Computed values

Task: estimate the r2SCAN result for Ru [Fm-3m] (relaxed (111)[11-2] shear, constant hydrostatic P = 4 GPa, stress and strain measured from the pressurized state) (remark: past the first instability in r2SCAN).
Answer: ρv² of the slowest elastic wave under 10.5% shear strain 133.9 GPa, ρv² of the slowest elastic wave under 14% shear strain 103.7 GPa and ρv² of the slowest elastic wave under 21% shear strain 6.4 GPa

Q: What does r2SCAN give for ZrN [Fm-3m] (sheared along [001] on (110), cell otherwise free to relax)?
A: The ρv² of the slowest elastic wave under 24.5% shear strain is 69.6 GPa.

Q: What does r2SCAN+rVV10 give for MoS2 [P63/mmc] (2H phase, sheared along [2-1-10] on (0001), remaining stresses zero)?
A: The ρv² of the slowest elastic wave under 6.1% shear strain is 2.1 GPa.